h-boron nitride, Mg-for-B substitution neighboring an O-for-N substitution, at the measured lattice, charge +1, spin 1/2, about Cs symmetry, nucleus: B with 3 N at 1.44 to 1.45 Å, 3.76 Å from the atom with the most spin, mean of 2 alike
functional: DD-PBE0 on HSE06 geometries
isotropic ¹¹B hyperfine coupling constant: 3.55 MHz
axial part b of the boron-11 hyperfine tensor (where A∥ = a + 2b): 0.81 MHz
boron-11 quadrupole coupling constant (QCC): 3.74 MHz
Voronoi spin population of the atom: 0.003 electrons

4H-silicon carbide, B-for-Si substitution neighboring a Ga-for-Si substitution, 4H polytype, charge -1, spin 1/2, on the hexagonal site of Si and the hexagonal site of Si, about C1 symmetry, nucleus: B with 4 C at 1.67 to 1.82 Å, part of the defect, 1.67 Å from the atom with the most spin
functional: HSE06 hybrid DFT
remark: in a test radical the isotropic part was over 25% off the all-electron value
isotropic ¹¹B hyperfine coupling constant: -19.3 MHz
axial part b of the boron-11 hyperfine tensor (where A∥ = a + 2b): 1.57 MHz